ωB97M-V//r2SCAN+rVV10 predicts that the reaction O-H* + Hf(NMe2)4 → O-Hf(NMe2)3* + HNMe2 (Hf(NMe2)4 = tetrakis(dimethylamido)hafnium) at a full inhibitor layer of (dimethylamino)trimethylsilane (bound by SiMe3(NMe2) + H* → SiC3H9* + C2H7N; 3.1 per nm²), less one molecule per cell, on monoclinic HfO2(-111) hydroxylated to 2.3 OH/nm² at terminal sites and 2.3 OH/nm² at bridging sites (1.31 nm² cell) (remark: not checked against measurements; a surface atom is drawn up, over an unknown barrier; other bonds change too; the reference layer relaxed to a lower form) has a reaction energy (from the separated reactants to the separated products) of -1.63 eV.
r2SCAN+rVV10 predicts that tricarbonyl(cycloheptatriene)molybdenum adsorbed on a full inhibitor layer of aniline (bound by aniline → C6H6N* + ½ H2; 4.5 per nm²), less one molecule per cell, on bare TiN(100) (1.78 nm² cell) (remark: not checked against measurements; its electronic state is in doubt) has a molecular adsorption energy (negative if bound) of -0.84 eV.
transition-state theory on rev-vdW-DF2//r2SCAN+rVV10 gives the reaction MoCl5 → MoCl4* + Cl* at a full inhibitor layer of aniline (bound by aniline → C6H6N* + ½ H2; 2.7 per nm²) on bare W(110) (1.48 nm² cell, gas at 10 Pa) (remark: not checked against measurements; from a constrained structure, not a true saddle; its electronic state is in doubt; other bonds change too; the inhibitors move aside, over an unknown barrier; the product can fall back, so it assumes a further step that takes 1 s; with estimated vibrations) a log10 of the net rate per site in s⁻¹, ignoring competing reactions (250 °C) of -0.8, a log10 of the net rate per site in s⁻¹, ignoring competing reactions (400 °C) of -0.4 and a log10 of the net rate per site in s⁻¹, ignoring competing reactions (550 °C) of -0.1.
transition-state theory on HSE06-D3(BJ)//r2SCAN+rVV10 gives the reaction [C7H17NO2Si]H* + Ru(EtCp)2 → [C7H17NO2Si]Ru(EtCp)* + EtCpH (Ru(EtCp)2 = bis(ethylcyclopentadienyl)ruthenium) at a full inhibitor layer of (3-aminopropyl)triethoxysilane (bound by APTES + H* → SiC7H18NO2* + C2H6O; 1.4 per nm²) on amorphous SiO2 with 4.1 OH per nm² (1.45 nm² cell, gas at 10 Pa) (remark: not checked against measurements; an unconfirmed saddle; one patch of a glass that a learned potential made; the separated products may be too high; the slab has a lower form; with estimated vibrations) a log10 of the net rate per site in s⁻¹, ignoring competing reactions (150 °C) of -27.1 and a log10 of the net rate per site in s⁻¹, ignoring competing reactions (250 °C) of -22.5.